wurtzite ZnO [P63mc], Pd on Zn's site, charge +1, spin 3/2, about C3v symmetry, nucleus: Zn with 4 O at 1.95 to 2.01 Å, 3.3 Å from the atom with the most spin, mean of 6 alike | DD-PBE0 on HSE06 geometries | quadrupole coupling constant of ⁶⁷Zn 10.3 MHz | net spin within the atom's Voronoi cell 0.005 electrons
bixbyite In2O3 [Ia-3], Zn on In's site next to Zn on In's site, charge -1, spin 1/2, on the In site with 6 O at a mean 2.18 Å and the In site with 6 O at a mean 2.19 Å, about C1 symmetry, nucleus: Zn with 6 O at 2.07 to 2.25 Å, part of the defect, 2.07 Å from the atom with the most spin | r²SCAN on HSE06 geometries (remark: this charge is never the stable one; the sign means little, as η is near 1) | quadrupole coupling constant of ⁶⁷Zn 6.22 MHz
InGaZnO4 [P2/m, monoclinic], Mg–W complex (Mg(Zn)–W(In)), Ga and Zn ordered in rows, charge +1, spin 1, on the In site with 6 O at a mean 2.19 Å, about C1 symmetry, nucleus: Zn with 4 O at 1.96 to 2.04 Å, 3.55 Å from the atom with the most spin | r²SCAN on HSE06 geometries (remark: sensitive to the k-mesh) | quadrupole coupling constant of ⁶⁷Zn 7.54 MHz | net spin within the atom's Voronoi cell 0.002 electrons